First-principles data

N dangling bond (backed by three Ga) with added H near the interface of Al2O3 on GaN(0001), depth 1.3 Å in the GaN, N-polar (0001̄) face against Al₂O₃, interface 2
functional: HISS
remark: one site in one model; shallow levels aren't counted; a lower structure may be missing
charge state stable throughout the band gap of GaN: 0.00 e

a Ga dangling bond (backed by three N) with added F near the interface of SiO2 on the polar faces of GaN, 0.6 Å into the GaN from interface 1, the Ga face, (0001), of GaN against SiO2
functional: HISS
remark: one site in one model; shallow levels aren't counted; a lower structure may be missing
charge state stable throughout the band gap of GaN: 0.00 e

N dangling bond (backed by three Ga) with O in place of the N near the interface of Al2SiO5 on GaN(0001), depth 1.2 Å in the GaN, N-polar (0001̄) face against Al₂SiO₅, interface 2
functional: DFT (r2SCAN)
remark: one site in one model; shallow levels aren't counted
charge state stable throughout the band gap of GaN: 0.00 e